Calculated properties

[rev-vdW-DF2] I₄Sn₂Te₃ [P3̄m1]: density = 5.45 g/cm³, energy above competing phases = 42 meV/atom
[r2SCAN+rVV10] IrSi3P3 [Cm]: density = 5.28 g/cm³, energy above competing phases = -111 meV/atom, cohesive energy = 5.20 eV/atom
[r2SCAN+rVV10] TaNbN2Br2 [Pmm2]: density = 6.65 g/cm³, energy above competing phases = 59 meV/atom, cohesive energy = 5.79 eV/atom, states at Fermi level = 0.22 per eV per atom
[r2SCAN+rVV10] Ac₄Bi₃Po [I4/mmm]: density = 9.01 g/cm³, energy above competing phases = 2 meV/atom, cohesive energy = 4.54 eV/atom, states at Fermi level = 0.28 per eV per atom
[LDA] BaF₂O₅P₂ [C2]: density = 4.03 g/cm³
[r2SCAN+rVV10] LiNaTe [Pnma]: density = 3.62 g/cm³, energy above competing phases = -25 meV/atom, cohesive energy = 2.92 eV/atom
[r2SCAN+rVV10] Hf2NCl2 [P-3m1]: density = 8.49 g/cm³, energy above competing phases = 68 meV/atom, cohesive energy = 6.04 eV/atom, states at Fermi level = 0.20 per eV per atom
[r2SCAN+rVV10] K3SBr [Pm-3m]: density = 1.84 g/cm³, energy above competing phases = 186 meV/atom, cohesive energy = 2.83 eV/atom
[r2SCAN] L21 Au₂HfIn: density = 14.96 g/cm³, energy above competing phases = 64 meV/atom, states at Fermi level = 0.31 per eV per atom
[r2SCAN+rVV10] CaGeO3 [C2/c]: density = 3.83 g/cm³, cohesive energy = 5.51 eV/atom; vs experimental value: CaGeO3 (perovskite, Pnma): density = 5.17 g/cm³
[r2SCAN+rVV10] Se₂TlY [P6₃/mmc]: density = 6.56 g/cm³, energy above competing phases = -54 meV/atom, cohesive energy = 4.63 eV/atom; vs experimental value: Se2TlY (monoclinic): density = 6.34 g/cm³ (X-ray)
[r2SCAN] BiBrCl₅Li₃ [P1]: density = 3.24 g/cm³, cohesive energy = 3.12 eV/atom
[r2SCAN] cryolithionite (Al₂F₁₂Li₃Na₃): density = 2.83 g/cm³, energy above competing phases = -8 meV/atom, cohesive energy = 4.74 eV/atom; vs experimental value: density = 2.77 g/cm³ (cryolithionite, garnet type, suspension)
[PBEsol] Pd₃SrZn₂ [P6/mmm]: density = 8.34 g/cm³, states at Fermi level = 0.28 per eV per atom
[r2SCAN] PaIr2P2 [P-3m1]: density = 13.02 g/cm³, energy above competing phases = 83 meV/atom, cohesive energy = 6.43 eV/atom, states at Fermi level = 0.39 per eV per atom
[r2SCAN+rVV10] hexagonal magnesium boronitride: density = 2.43 g/cm³, cohesive energy = 4.80 eV/atom; vs experimental value: density = 2.4 g/cm³ (hexagonal, Mg3BN3(I), low-pressure phase, calculated from lattice parameters)